Simulation summary

Task: estimate the transition-state theory on optB88-vdW//r2SCAN+rVV10 result for the reaction Ru(EtCp)2 → C14H17Ru* + H* (by C-H scission; Ru(EtCp)2 = bis(ethylcyclopentadienyl)ruthenium) on bare (0001) face of ruthenium (1.01 nm² cell, gas at 10 Pa) (remark: r2SCAN+rVV10 missed its lab check on sticking probabilities; a higher saddle may lie on the way; crowded by its periodic images).
Answer: log10(k_−1/s⁻¹) for the reverse step at 250 °C 7.9 and lg of the reactive collision probability at the surface at 250 °C 0.0

Task: estimate the one-shot HSE06 on r2SCAN+rVV10 orbitals and geometries result for a free-standing (001) film of 3 cation layers cut from β (C2/m) Ga2O3 (indexed on a 12.2 × 3.0 × 5.8 Å cell, bare) (remark: not checked against measurements; it may have no barrier to the lower form; only metastable; the k-mesh can miss a band edge).
Answer: ionization energy of the surface with the higher vacuum level 7.97 eV, IP (surface with the lower vacuum level) 7.87 eV, EA (higher-vacuum-level surface) 5.45 eV, depth of the conduction band minimum below the lower of the two surface vacuum levels 5.34 eV and calculated E_g (counting any surface states) 2.5 eV

Task: estimate the DFT (LDA) result for HfO₂ with the monoclinic P21/c structure, Sr acceptors on 3.12% of the cation sublattice, O-site vacancies (1.56%) providing charge compensation (clamped to the polar phase's (001) plane at -3% biaxial strain, in its own lowest orientation, one quasi-random Hf31SrO63 cell) (remark: not checked against measurements).
Answer: calculated E_g (counting any defect levels) 3.8 eV

Task: estimate the ωB97M-V//r2SCAN+rVV10 result for the reaction O-[C3H9Si]* + Hf(NMe2)4 → O-Hf(NMe2)3* + [C3H9Si]NMe2 (Hf(NMe2)4 = tetrakis(dimethylamido)hafnium) at a full inhibitor layer of (dimethylamino)trimethylsilane (bound by SiMe3(NMe2) + H* → SiC3H9* + C2H7N; 2.0 per nm²) on β-Si₃N₄(0001) surface terminated with 6.0 OH nm⁻² and 6.0 NH nm⁻² (1.50 nm² cell) (remark: not checked against measurements; from a constrained structure, not a true saddle; the slab has a lower form).
Answer: transition-state energy referenced to the reactants at infinite separation 1.55 eV and E_a from the adsorbed state 2.16 eV

Task: estimate the B3LYP-D4/C-PCM result for the TS1 structure on the aqueous-phase pathway for In–P scission of InCl₂(H₂O)-PH₂ (a molecular model of InP) by the OH⁻ anion (3 further explicit waters, etchant at 1 mol/L, hydrolysis; at this point: 3 H transfers).
Answer: In–P_LG distance (LG: leaving group) 2.550 Å and magnitude of the imaginary vibrational frequency 1174 1/cm

Task: estimate the LAK on r2SCAN geometries result for an In atom (bonded to 6 O; to 5 O without the defect; 2.45 Å from the defect) at interstitial H (charge +1; as a hydroxyl; nearest metals In at 2.4 Å, In at 2.6 Å, Ga at 2.9 Å, Ga at 3.0 Å and Zn at 3.2 Å) in low-density a-InGaZnO₄ model with ρ = 5.24 g·cm⁻³ (remark: such values missed their lab check, which had only other elements; a learned potential made the glass).
Answer: QCC C_Q for In-115 209 MHz

Q: What does harmonic transition-state theory on RPBE//rev-vdW-DF2 give for the reaction hfac* + HI* → Hhfac* + I* on Ir(111) (Hhfac: hexafluoroacetylacetone (enol), hfac: hexafluoroacetylacetonate)?
A: The base-10 logarithm of the per-site forward rate constant in s⁻¹ at 200 °C and unit coverages is 12.9, the base-10 logarithm of the per-site forward rate constant in s⁻¹ at 300 °C and unit coverages is 12.7, the base-10 logarithm of the per-site forward rate constant in s⁻¹ at 400 °C and unit coverages is 12.6 and the log10 of the reverse reaction rate per site in s⁻¹ at unit coverages and 300 °C is 0.3.

Task: estimate the LC-ωPBE-D3(BJ)/SMD//B3LYP-D4 result for Si-N bond breaking by acid hydrolysis (H₃O⁺ in water, Si3N4 cluster model Si(NH₂)₃-N(SiH₃)₂) (3 further explicit waters, etchant at 1 mol/L, associative path) (remark: this method missed its lab check).
Answer: relative Gibbs energy of the pre-reactive complex (25 °C, separated reactants as zero) -21.3 kJ mol⁻¹, G_rel of the 1st TS (forming Si–O bond, 25 °C, zero at separated reactants) -3.6 kJ mol⁻¹, ΔG of the first intermediate (adduct) vs. separated reactants at 25 °C -24.1 kJ mol⁻¹, ΔG‡ of TS2 (3 H transfers) measured from the separated reactants at 25 °C -0.2 kJ mol⁻¹, Gibbs free energy change from the separated reactants to the second intermediate, an adduct, at 25 °C -79.5 kJ mol⁻¹ and Gibbs free energy of the third transition state (Si–O bond formation with 2 H transfers) relative to the separated reactants at 25 °C -16.5 kJ mol⁻¹

Q: What does ωB97M-V//r2SCAN+rVV10 give for NF₃ adsorbed on non-crystalline SiO₂ after drying, with strained, exposed Si atoms and 1.4 free OH per square nanometre (coverage 0.69 per nm², reacted: split into NOF (with O from the surface, unbound) and 2 × F (on Si), 2 F-N bonds opened) (remark: the same calculation in r2SCAN+rVV10 missed its lab check; one small patch, and a learned potential made the glass; the surface is metastable, as it has a lower form; other products may be lower)?
A: The reactive chemisorption energy, gas-phase reference (negative = exothermic) is -5.33 eV.

Task: estimate the LAK on r2SCAN geometries result for a Zn atom (bonded to 4 O at 1.95 to 2.01 Å) in amorphous mixed oxide of indium, gallium and zinc in the atomic proportions 4:2:3 (defect-free, quenched sample 6) (remark: such values missed their lab check; a learned potential made the glass).
Answer: ⁶⁷Zn quadrupole coupling C_Q (eQV_zz/h) 11.0 MHz

Task: estimate the DFT-r2SCAN result for the Σ13 (111) twist grain boundary in diamond-cubic Si (remark: not checked against measurements; the cut leaves faces that lie above the crystal's plain ones).
Answer: work of separation (W_sep) 2.68 J/m²

Q: What does DFT-HSE06 give for Ca/Ti co-substituted wurtzite AlN with cation-site fractions of 8.33% Ca and 8.33% Ti (stress-free, one quasi-random Al40Ca4Ti4N48 cell, single domain) (remark: not checked against measurements)?
A: The second-order elastic constant C11 is 339 GPa, the second-order elastic constant C12 is 140 GPa, the second-order elastic constant C13 is 118 GPa, the second-order elastic constant C33 is 296 GPa and the second-order elastic constant C44 is 104 GPa.